Calculated properties

hexagonal gallium(III) nitride, S_N-Mn_Ga associate, charge 0, spin 5/2, about Cs symmetry, nucleus: Ga with 4 N at 1.91 to 1.96 Å, 3.22 Å from the atom with the most spin, mean of 2 alike / DD-PBE0 on HSE06 geometries (remark: the isotropic part lacks core polarization) / isotropic hyperfine parameter a(⁶⁹Ga) 11.2 MHz / ⁶⁹Ga anisotropic hyperfine parameter b (A∥ = a + 2b) 0.76 MHz
cubic zinc(II) selenide, N_Se center, in the q = -1 charge state / r2SCAN (remark: such values missed their lab check, which had only other elements) / average change in zinc 2p binding energy from its perfect-crystal value for 4 atoms 2.0 Å from the defect center (initial-state approximation) -0.76 eV / average change in selenium 3d binding energy from its perfect-crystal value for 11 atoms 3.9 Å from the defect center (initial-state approximation) -0.40 eV